Calculated properties

Compound; Symmetry; Case; Theory; Remark; net magnetic moment μ [μB per atom]; expt.
CoNi3; P-6m2; -; r²SCAN; -; 1.03; Co0.25Ni0.75 (alloy, fcc, Fm-3m): saturation moment per atom = 0.876 μB (298 K)
Y₅Rh₂O₁₂; No. 12; -; HSE06; -; 0.16; -
Ni12In2AlGa; I4/mmm; -2.4% biaxial strain in the (001) plane; r²SCAN; -; 0.21; -
Co₄NiCu₃; No. 166; +1% isotropic strain within the (101̄0) plane; SOGGA; -; 0.88; -
WCrPt2; Cmmm; -; PBEsol; not the ground state; 0.40; -
Li₃NpS₄; No. 47; -; mTASK; -; 0.25; -
MnAg₃; No. 221; cell parameters taken from MnPt₃; revTPSS; -; 1.06; -
FeCl2F6; R-3; at 4.5 GPa; r²SCAN+D3(BJ); -; 0.22; -